A neutral vacant Te site (site 2 of 2) in ScTe (space group P6₃/mmc) (32-atom cell, Te-rich growth conditions) was studied in MACE-MPA-0 (machine-learned potential), where its formation energy equals 2.93 eV.
Within MACE-MPA-0 (machine-learned potential), a neutral W interstitial in Hf3WAl2C2 (space group P3m1) (32-atom cell, from the pure elements) is found to have a formation energy of 1.66 eV.
A neutral Se-on-Pt antisite in a sheet of PtSe₂ (36-atom cell, Se-rich growth conditions) was studied in PBEsol (remark: doubtful: it includes the strain energy of another functional's geometry), where its formation energy equals 0.57 eV.
A neutral O interstitial in Si (space group R-3m) (under -2% of biaxial strain in the (111) plane, 32-atom cell, from the pure elements) was studied in PBEsol, where its formation energy equals -2.62 eV.